{"compound": "PdYAs2", "space_group": "#139", "method": "DFT (r2SCAN)", "reflectivity (450 nm) [%]": 50, "reflectivity (550 nm) [%]": 49, "reflectivity (633 nm) [%]": 54, "reflectivity (650 nm) [%]": 56}
{"compound": "NiBaSi2", "space_group": "#166", "method": "DFT (r2SCAN)", "reflectivity (450 nm) [%]": 38, "reflectivity (550 nm) [%]": 34, "reflectivity (633 nm) [%]": 35, "reflectivity (650 nm) [%]": 35}
{"compound": "Ga6Au3Y2", "space_group": "#189", "method": "DFT (r2SCAN)", "reflectivity (450 nm) [%]": 60, "reflectivity (550 nm) [%]": 50, "reflectivity (633 nm) [%]": 52, "reflectivity (650 nm) [%]": 52}
{"compound": "RhNi2Mo", "space_group": "#25", "method": "DFT (r2SCAN)", "reflectivity (450 nm) [%]": 69, "reflectivity (550 nm) [%]": 66, "reflectivity (633 nm) [%]": 64, "reflectivity (650 nm) [%]": 64}
{"compound": "Nb4BaO5F", "space_group": "#123", "method": "DFT (r2SCAN)", "reflectivity (450 nm) [%]": 33, "reflectivity (550 nm) [%]": 47, "reflectivity (633 nm) [%]": 33, "reflectivity (650 nm) [%]": 31}
{"compound": "Ag3RuSc2", "space_group": "#123", "method": "DFT (r2SCAN)", "reflectivity (450 nm) [%]": 44, "reflectivity (550 nm) [%]": 53, "reflectivity (633 nm) [%]": 58, "reflectivity (650 nm) [%]": 58}
{"compound": "L21 HfCo2Si", "method": "DFT (r2SCAN)", "reflectivity (450 nm) [%]": 50, "reflectivity (550 nm) [%]": 47, "reflectivity (633 nm) [%]": 43, "reflectivity (650 nm) [%]": 42}
{"compound": "Bi4In2YBa2", "space_group": "#12", "method": "r²SCAN+rVV10", "reflectivity (450 nm) [%]": 48, "reflectivity (550 nm) [%]": 44, "reflectivity (633 nm) [%]": 43, "reflectivity (650 nm) [%]": 42}
{"compound": "Zr2Pd2P3", "space_group": "C2/m", "method": "DFT (r2SCAN)", "reflectivity (450 nm) [%]": 45, "reflectivity (550 nm) [%]": 49, "reflectivity (633 nm) [%]": 50, "reflectivity (650 nm) [%]": 51}
{"compound": "Au5Sr4Ge2", "space_group": "#10", "method": "DFT (r2SCAN)", "reflectivity (450 nm) [%]": 45, "reflectivity (550 nm) [%]": 49, "reflectivity (633 nm) [%]": 52, "reflectivity (650 nm) [%]": 53}
{"compound": "SrCuGaSi2", "space_group": "I-4m2", "method": "DFT (r2SCAN)", "reflectivity (450 nm) [%]": 55, "reflectivity (550 nm) [%]": 54, "reflectivity (633 nm) [%]": 46, "reflectivity (650 nm) [%]": 46}
{"compound": "Au5Ag2Pt2", "space_group": "#2", "method": "DFT (r2SCAN)", "reflectivity (450 nm) [%]": 54, "reflectivity (550 nm) [%]": 60, "reflectivity (633 nm) [%]": 64, "reflectivity (650 nm) [%]": 65}